DFT results

Within r2SCAN, the (11-20) surface of SrAuAg (P-6m2) (11.8 Å film) (remark: doubtful) is found to have an electron work function of 3.33 eV. Within HSE06, the (100) surface of RuWO5 (Pmma) (5.8 Å film) is found to have an electron work function of 4.77 eV. Within MS-B86bl, the (100) surface of Sc2Ru3In (Cmmm) (6.6 Å film) is found to have an electron work function of 4.23 eV. Within HSE06, the (110) face of Mo1 Rh3 Zn2 (P4/mmm) (8.0-Å-thick slab) is found to have an electron work function of 4.74 eV.